Simulation summary

Task: estimate the r²SCAN+U result for Li2VIO7 in No. 2.
Answer: ΔHf -1.56 eV per atom

Task: estimate the r²SCAN+rVV10 result for Tl5Br13 in No. 196.
Answer: ΔHf -0.47 eV per atom